{"compound": "Si2Se", "space_group": "Pmmn, no. 59", "system": "orbitals: Se Si", "method": "r2SCAN+D4", "proportion of selenium p states at the bottom of the conduction band of a free-standing single layer [%]": 3, "Si s-orbital character of the CBM in the freestanding monolayer [%]": 14, "proportion of silicon p states at the bottom of the conduction band of a free-standing single layer [%]": 69}